With DFT (PBE), we obtain for MoWN2 (P4/mmm) (at 2.5 GPa) a N(E) within ~0.2 eV of E_F of 0.705 states/eV per atom. Calculations on Sn3SiGe2N6 (No. 12) with DFT (r2SCAN) yield a ⟨d⟩ from the Sn site to its 6 NNs of 2.711 Å. With DFT (LDA), we obtain for a 2D form of WNbTe4 (+3% uniaxial strain along a shortest lattice vector) a transverse in-plane strain ε_trans of -0.691 %. Measurements on TlI (Cmcm) find a band gap of 2.8 eV. With DFT (r2SCAN), we obtain for CsCl-type TlI (No. 221) a theoretical E_g of 2.07 eV. With DFT (PBE), we obtain for Li2TaNbO6 (R-3) a theoretical E_g of 2.79 eV. With DFT (PBE), we obtain for a 2D form of TaSSe (+4% biaxial strain in its plane) a theoretical E_g of 0.00 eV. With PET-OMat-S (machine-learned potential), we obtain for Al2AsBi (No. 156) a stiffness matrix element C44 of 23.32 GPa, a Poisson's ratio (Voigt–Reuss–Hill average) of 0.270, a speed of sound (longitudinal, polycrystalline) of 4.094 km/s, a transverse acoustic velocity v_T in polycrystalline form of 2.298 km/s and a Debye temperature Θ_D from the average sound velocity of 249.9 K. With optB86b-vdW, we obtain for PbHfO2S (P4/mmm) a hole effective mass (harmonic mean over directions) of 0.296 m_0. Calculations on TiHfB2 (No. 26) (-2% uniaxial strain along [100]) with DFT (PBEsol) yield a longest B bond length in the first coordination shell of 1.805 Å and a mean ε_trans of 0.329 %. Calculations on TiMo3 (No. 223) with EAM (force field) yield a mean atomic volume of 16.4 Å³/atom. Calculations on AlAgPtCo (No. 99) with SCAN (remark: doubtful: it includes the strain energy of another functional's geometry) yield a ΔE_f of -0.20 eV per atom. With DFT (PBE), we obtain for LaRu3Si2 (P6/mmm) (at 8 GPa) a N(E) within ~0.2 eV of E_F of 0.886 states/eV per atom.